LAK on r2SCAN geometries predicts that a Ga atom (bonded to 5 O; to 4 O without the defect; 3.73 Å from the defect) at an O vacancy holding one H (charge -1; as H on metal; the missing O was bonded to 3 Ga; nearest metals Ga at 1.6 Å, Ga at 1.9 Å, Ga at 2.1 Å, Ga at 3.2 Å and Ga at 3.4 Å) in amorphous-phase Ga$_{2}$O$_{3}$ (remark: such values missed their lab check; a learned potential made the glass; metals trap two of the electrons) has a quadrupole coupling C_Q of ⁷¹Ga of -32.7 MHz.

HSE06 on r2SCAN geometries predicts that a Ga atom (bonded to 4 O; 2.99 Å from the defect) at interstitial H (charge -1; as H on metal; nearest metals Ga at 1.8 Å, In at 1.9 Å, Ga at 2.8 Å, Ga at 3.0 Å and Zn at 3.2 Å) in amorphous In-Ga-Zn-O (In:Ga:Zn = 1:4:1) (remark: such values missed their lab check; a learned potential made the glass; usually not the lowest form at this charge) has a quadrupole coupling C_Q of ⁷¹Ga of 15.6 MHz.

HSE06 on r2SCAN geometries predicts that a Ga atom (with a share of the trapped electrons; neighbours O at 1.85, 1.87 and 1.96 Å; nearest metal Zn at 2.64 Å; 1.7 Å from the defect) at an O vacancy (charge 0; the missing O was bonded to 2 Ga and 1 Zn; nearest metals Zn at 1.6 Å, Ga at 1.7 Å, Ga at 1.7 Å, Ga at 3.2 Å and Ga at 3.7 Å) in amorphous Ga-Zn-O with Ga:Zn = 5:1 (remark: such values missed their lab check; a learned potential made the glass) has a quadrupole coupling C_Q of ⁷¹Ga of 17.0 MHz and a field-gradient asymmetry η of 0.28.

LAK on r2SCAN geometries gives a Ga atom (bonded to 5 O; 2.96 Å from the defect) at interstitial H (charge -1; as a hydroxyl; nearest metals In at 2.6 Å, In at 2.6 Å, Ga at 2.7 Å, In at 2.7 Å and Ga at 3.0 Å) in amorphous In-Ga-Zn oxide (In:Ga:Zn = 3:2:1) (remark: such values missed their lab check; a learned potential made the glass; it may ionize in a larger cell; metals trap two of the electrons, and in HSE06 such forms are almost never as stable as charge +1) a quadrupole coupling C_Q of ⁷¹Ga of -16.5 MHz.

r2SCAN predicts that a Ga atom (bonded to 4 O; 3.85 Å from the defect) at an O vacancy holding one H (charge -1; as H on metal; the missing O was bonded to 2 Ga and 1 Zn; nearest metals Ga at 1.8 Å, Ga at 1.9 Å, Ga at 3.1 Å, Ga at 3.1 Å and Zn at 3.3 Å) in amorphous Ga-Zn-O with Ga:Zn = 2:1 (remark: such values missed their lab check; a learned potential made the glass; metals trap two of the electrons) has a quadrupole coupling C_Q of ⁷¹Ga of -22.5 MHz and a field-gradient asymmetry η of 0.67.

r2SCAN predicts that a Ga atom (neighbours O at 1.83, 1.89 and 1.90 Å; H at 1.62 Å; nearest metal Zn at 2.85 Å; 1.62 Å from the defect) at an O vacancy holding one H (charge +1; as H on metal; the missing O was bonded to 2 Ga and 2 Zn; nearest metals Ga at 1.8 Å, Ga at 2.1 Å, Zn at 2.4 Å, Zn at 2.4 Å and Zn at 3.5 Å) in amorphous Ga-Zn oxide (Ga:Zn = 1:1) (remark: such values missed their lab check; a learned potential made the glass) has a quadrupole coupling C_Q of ⁷¹Ga of 17.5 MHz and a field-gradient asymmetry η of 0.67.

HSE06 on r2SCAN geometries gives a Ga atom (bonded to 5 O; 2.43 Å from the defect) at interstitial H (charge +1; as a hydroxyl; nearest metals Ga at 2.4 Å, Ga at 2.4 Å, Ga at 2.4 Å, In at 2.8 Å and In at 2.9 Å) in amorphous In-Ga-O with In:Ga = 2:1 (remark: such values missed their lab check; a learned potential made the glass) a quadrupole coupling C_Q of ⁷¹Ga of 31.8 MHz.

LAK on r2SCAN geometries gives a Ga atom (bonded to 5 O; 3.52 Å from the defect) at an O vacancy with one H 3.6 Å away (charge -1; as H on metal; the missing O was bonded to 4 Zn; the metals nearest to the vacant site are Zn at 1.6 Å, In at 1.6 Å, Zn at 1.9 Å, Zn at 3.3 Å and Zn at 3.5 Å) in amorphous In-Ga-Zn-O (In:Ga:Zn = 1:3:6) (remark: such values missed their lab check; a learned potential made the glass; metals trap two of the electrons, and in HSE06 such forms are almost never as stable as charge +1) a quadrupole coupling C_Q of ⁷¹Ga of 9.6 MHz.

r2SCAN gives a Ga atom (bonded to 4 O; 3.90 Å from the defect) at an O vacancy with one H 3.7 Å away (charge -1; as H on metal; the missing O was bonded to 1 In and 2 Zn; the metals nearest to the vacant site are In at 1.7 Å, Zn at 1.8 Å, Zn at 1.9 Å, Zn at 2.5 Å and Zn at 3.2 Å) in InGaZnO$_{4}$ (amorphous, low density, 5.24 g/cm³) (remark: such values missed their lab check; a learned potential made the glass; metals trap two of the electrons, and in HSE06 such forms are almost never as stable as charge +1; the sign means little, as η is near 1) a quadrupole coupling C_Q of ⁷¹Ga of 15.2 MHz and a field-gradient asymmetry η of 0.92.

r2SCAN gives a Ga atom (bonded to 4 O; 2.49 Å from the defect) at an O vacancy holding one H (charge -1; as H on metal; the missing O was bonded to 1 In and 2 Ga; nearest metals Ga at 1.7 Å, In at 1.8 Å, Ga at 2.2 Å, Ga at 3.2 Å and Ga at 3.3 Å) in amorphous In-Ga-O with In:Ga = 1:5 (remark: such values missed their lab check; a learned potential made the glass; metals trap two of the electrons, and in HSE06 such forms are almost never as stable as charge +1) a quadrupole coupling C_Q of ⁷¹Ga of 24.9 MHz and a field-gradient asymmetry η of 0.49.

HSE06 on r2SCAN geometries gives a Ga atom (bonded to 4 O; 3.14 Å from the defect) at an O vacancy holding two H (charge 0; as two H on metals; the missing O was bonded to 1 In and 2 Ga; nearest metals Ga at 1.8 Å, In at 2.2 Å, Ga at 2.4 Å, Ga at 3.4 Å and Ga at 3.8 Å) in amorphous In-Ga-Zn-O (In:Ga:Zn = 2:3:1) (remark: such values missed their lab check; a learned potential made the glass) a quadrupole coupling C_Q of ⁷¹Ga of 9.3 MHz.

LAK on r2SCAN geometries predicts that a Ga atom (bonded to 4 O; 3.12 Å from the defect) at interstitial H (charge -1; as a hydroxyl; nearest metals Ga at 2.4 Å, In at 2.7 Å, Ga at 2.8 Å, Ga at 3.1 Å and Ga at 3.2 Å) in amorphous In-Ga oxide (In:Ga = 1:2) (remark: such values missed their lab check; a learned potential made the glass; metals trap two of the electrons, and in HSE06 such forms are almost never as stable as charge +1; includes a lasting rearrangement of the glass) has a quadrupole coupling C_Q of ⁷¹Ga of -29.0 MHz.

LAK on r2SCAN geometries gives a Ga atom (bonded to 4 O at 1.84 to 1.91 Å) in amorphous In-Ga-Zn oxide (In:Ga:Zn = 1:2:1) (defect-free, quenched sample 5) (remark: such values missed their lab check; a learned potential made the glass) a quadrupole coupling C_Q of ⁷¹Ga of 23.9 MHz.

LAK on r2SCAN geometries gives a Ga atom (bonded to 4 O at 1.79 to 1.86 Å) in amorphous In-Ga-Zn-O (In:Ga:Zn = 1:1:4) (quenched structure 5, no defects) (remark: such values missed their lab check; a learned potential made the glass) a quadrupole coupling C_Q of ⁷¹Ga of -14.7 MHz.

r2SCAN predicts that a Ga atom (bonded to 3 O; to 4 O without the defect; 3.12 Å from the defect) at interstitial H (charge -1; as a hydroxyl; nearest metals In at 2.7 Å, In at 2.7 Å, In at 2.7 Å, In at 2.8 Å and Ga at 3.1 Å) in amorphous In-Ga-Zn-O (In:Ga:Zn = 3:1:1) (remark: such values missed their lab check; a learned potential made the glass; metals trap two of the electrons, and in HSE06 such forms are almost never as stable as charge +1; includes a lasting rearrangement of the glass) has a quadrupole coupling C_Q of ⁷¹Ga of 21.0 MHz and a field-gradient asymmetry η of 0.87.

HSE06 on r2SCAN geometries predicts that a Ga atom (bonded to 6 O; 2.93 Å from the defect) at interstitial H (charge -1; as H on metal; nearest metals Ga at 1.7 Å, In at 1.9 Å, Ga at 2.9 Å, Ga at 3.0 Å and In at 3.5 Å) in amorphous In-Ga-O with In:Ga = 1:1 (remark: such values missed their lab check; a learned potential made the glass; usually not the lowest form at this charge) has a quadrupole coupling C_Q of ⁷¹Ga of 15.4 MHz.